DFT results

[r2SCAN on HSE06 geometries] 4H-SiC (P63mc), Cu on Si's site, 4H polytype, charge +1, spin 1, on the hexagonal site of Si, about C1 symmetry, nucleus: C with 3 Si at 1.88 to 1.90 Å and 1 Cu at 2.02 Å, 3.27 Å from the atom with the most spin: net spin within the atom's Voronoi cell = 0.108 electrons
[HSE] HfSiO4 (I41/amd), N on O's site next to a vacancy of O, charge 0, spin 1/2, about Cs symmetry, nucleus: Si with 1 N at 1.63 Å and 2 O at 1.64 Å, with the most spin (remark: this charge is never the stable one): net spin within the atom's Voronoi cell = 0.462 electrons, PAW-sphere s spin population of the atom = 0.033 electrons, p contribution to the site's PAW-sphere spin magnetisation = 0.100 electrons, integrated d spin density inside the atomic PAW sphere = 0.025 electrons
[PBEsol on HSE06 geometries] c-Si, defect pair of germanium at a substitutional site and zinc at a substitutional site (GeSi–ZnSi), charge -1, spin 1/2, about Cs symmetry, nucleus: Si with 4 Si at 2.36 Å, 5.91 Å from the atom with the most spin, mean of 2 alike (remark: sensitive to the k-mesh): net spin within the atom's Voronoi cell = 0.013 electrons
[PBEsol on HSE06 geometries] rutile SnO2 (P42/mnm), Fe on Sn's site, charge +1, spin 3/2, about D2h symmetry, nucleus: Sn with 6 O at 2.05 to 2.15 Å, 3.72 Å from the atom with the most spin, mean of 4 alike (remark: the ground state is unsure): net spin within the atom's Voronoi cell = 0.001 electrons
[HSE] alpha-quartz SiO2 (P3221), Cr on Si's site, charge -2, spin 2, about C2 symmetry, nucleus: Si with 4 O at 1.55 to 1.65 Å, 3.12 Å from the atom with the most spin, mean of 2 alike: net spin within the atom's Voronoi cell = 0.006 electrons, PAW-sphere s spin population of the atom = 0.002 electrons, p contribution to the site's PAW-sphere spin magnetisation = 0.002 electrons, integrated d spin density inside the atomic PAW sphere = 0.002 electrons
[DD-PBE0 on HSE06 geometries] ZB GaAs, defect pair of a missing arsenic atom and a missing gallium atom (VAs–VGa), charge -1, spin 1/2, about Cs symmetry, nucleus: Ga with 4 As at 2.45 to 2.47 Å, 4.07 Å from the atom with the most spin (remark: this charge is never the stable one): net spin within the atom's Voronoi cell = 0.021 electrons
[r2SCAN on HSE06 geometries] wurtzite GaN (P63mc), P on N's site, charge +1, spin 1/2, about C1 symmetry, nucleus: N with 4 Ga at 1.93 to 1.97 Å, 3.2 Å from the atom with the most spin: net spin within the atom's Voronoi cell = 0.076 electrons
[HSE] rutile (TiO2), copper substitutional on titanium (CuTi), charge 0, spin 3/2, about C1 symmetry, nucleus: Ti with 6 O at 1.81 to 2.14 Å, 3.06 Å from the atom with the most spin (remark: a lower, rearranged state exists): net spin within the atom's Voronoi cell = -0.018 electrons, PAW-sphere s spin population of the atom = -0.001 electrons, p contribution to the site's PAW-sphere spin magnetisation = -0.002 electrons, integrated d spin density inside the atomic PAW sphere = -0.017 electrons
[PBEsol on HSE06 geometries] sinoite (Si2N2O), missing nitrogen atom (VN), charge -2, spin 1/2, about C1 symmetry, nucleus: Si with 1 O at 1.63 Å and 3 N at 1.72 to 1.74 Å, 5.13 Å from the atom with the most spin: net spin within the atom's Voronoi cell = 0.012 electrons
[r2SCAN on HSE06 geometries] monoclinic HfO2 (P21/c), defect pair of an yttrium substitutional on hafnium and a missing oxygen atom (YHf–VO), charge 0, spin 1/2, on the O site with 3 Hf at a mean 2.08 Å, about C1 symmetry, nucleus: Hf with 6 O at 2.03 to 2.22 Å, with the most spin: net spin within the atom's Voronoi cell = 0.292 electrons
[r2SCAN on HSE06 geometries] beta-Ga2O3, magnesium substitutional on gallium (MgGa), charge +1, spin 1, on the Ga site with 6 O at a mean 2.00 Å, about C1 symmetry, nucleus: Ga with 4 O at 1.81 to 1.90 Å, 3.34 Å from the atom with the most spin: net spin within the atom's Voronoi cell = -0.006 electrons
[r2SCAN on HSE06 geometries] monoclinic ZrO2 (P21/c), Fe on Zr's site, charge +2, spin 3, about C1 symmetry, nucleus: Zr with 7 O at 2.04 to 2.28 Å, 3.13 Å from the atom with the most spin: net spin within the atom's Voronoi cell = 0.001 electrons
[PBEsol on HSE06 geometries] wurtzite ZnO (P63mc), phosphorus substitutional on oxygen (PO), charge 0, spin 1/2, about C1 symmetry, nucleus: P with 4 Zn at 2.26 to 2.29 Å, part of the defect and with the most spin: net spin within the atom's Voronoi cell = 0.445 electrons
[HSE] InGaZnO4 (P2/m), N on O's site next to N on O's site, Ga and Zn ordered in rows, charge +3, spin 1/2, on the O site with 2 Ga and 2 Zn at a mean 1.99 Å and the O site with 1 Ga and 3 In at a mean 2.15 Å, about Cs symmetry, nucleus: Ga with 3 O at 1.80 to 1.83 Å and 1 N at 1.98 Å, 2.47 Å from the atom with the most spin: net spin within the atom's Voronoi cell = 0.050 electrons, PAW-sphere s spin population of the atom = 0.016 electrons, p contribution to the site's PAW-sphere spin magnetisation = 0.036 electrons, integrated d spin density inside the atomic PAW sphere = 0.012 electrons
[HSE] β-Si3N4, native nitrogen interstitial (N_i), charge 0, spin 1/2, about Cs symmetry, nucleus: Si with 5 N at 1.74 to 1.83 Å, 1.83 Å from the atom with the most spin: net spin within the atom's Voronoi cell = -0.001 electrons, PAW-sphere s spin population of the atom = -0.001 electrons, p contribution to the site's PAW-sphere spin magnetisation = -0.004 electrons, integrated d spin density inside the atomic PAW sphere = -0.002 electrons
[HSE] zinc-blende Si0.5Ge0.5 (F-43m), defect pair of a missing germanium atom and a missing silicon atom (VGe–VSi), an ordered alloy, charge +1, spin 1/2, about Cs symmetry, nucleus: Si with 4 Ge at 2.40 to 2.41 Å, 3.92 Å from the atom with the most spin: net spin within the atom's Voronoi cell = 0.035 electrons, PAW-sphere s spin population of the atom = 0.003 electrons, p contribution to the site's PAW-sphere spin magnetisation = 0.013 electrons, integrated d spin density inside the atomic PAW sphere = 0.001 electrons
[PBEsol on HSE06 geometries] bixbyite In2O3, defect pair of a fluorine substitutional on oxygen and a missing indium atom (FO–VIn), charge -1, spin 1/2, on the In site with 6 O at a mean 2.19 Å, about C1 symmetry, nucleus: In with 6 O at 2.11 to 2.27 Å, 2.27 Å from the atom with the most spin (remark: this charge is never the stable one): net spin within the atom's Voronoi cell = -0.006 electrons
[r2SCAN on HSE06 geometries] C (Fd-3m), Cu on C's site, charge -2, spin 1/2, about Cs symmetry, nucleus: Cu with 6 C at 1.78 to 2.49 Å, part of the defect and with the most spin: net spin within the atom's Voronoi cell = 0.359 electrons
[HSE] wurtzite AlN (P63mc), chlorine substitutional on nitrogen (ClN), charge -1, spin 1/2, about Cs symmetry, nucleus: Cl with 4 Al at 2.10 to 2.36 Å, part of the defect, 2.31 Å from the atom with the most spin: net spin within the atom's Voronoi cell = 0.071 electrons, p contribution to the site's PAW-sphere spin magnetisation = 0.023 electrons, integrated d spin density inside the atomic PAW sphere = 0.017 electrons